Calculated properties

Crystal & Space group & Functional & Minimum first-shell distance around Ag [Å] & First-shell Ag bond distance (max.) [Å] \\
\hline
Pd$_{4}$Ag$_{5}$ & C2/m, no. 12 & r2SCAN meta-GGA & 2.801 & 2.866 \\
AgAuCl4 & C2/m & HSE06+D3 & 2.629 & 2.696 \\